First-principles data

Formula, System, Theory, Remark, log10 of the rate constant in s⁻¹ for reaction from the adsorbed state at 25 °C, log10 of the rate constant in s⁻¹ for reaction from the adsorbed state at 250 °C, log10 of the rate constant in s⁻¹ for reaction from the adsorbed state at 600 °C
amorphous SiO2 with a free OH density of 1.4 nm⁻², "etch step (*O)3Si(OH) + HF(g) → (*O)2SiF(OH) + *OH (HF breaking the Si-O back bond), reacting Si initially has O nearest neighbors at 1.62, 1.63, 1.65 and 1.66 Å and loses its bond to the one at 1.66 Å, 1.45 nm² cell", transition-state theory on rev-vdW-DF2//r2SCAN+rVV10, "r2SCAN+rVV10 missed its lab check on barriers; one patch of a glass that a learned potential made; one site of one small amorphous model; the surface is metastable, as it has a lower form", 0.1, 5.1, 7.7